{"formula": "N-decorated O vacancy near the interface of amorphous HfO2 on amorphous In2O3", "case": "distance from interface 1 into the amorphous HfO2: 5.4 Å", "xc": "TASK", "remark": "one site in one model; a metastable level in HSE06; includes a wider rearrangement of the stack; the same calculation in HSE06 missed its lab check", "defect level (+3/+2) above E_V of a-In2O3 [eV]": 1.23, "defect level (+2/+1) above E_V of a-In2O3 [eV]": 0.79, "defect level (+1/0) above E_V of a-In2O3 [eV]": 1.58}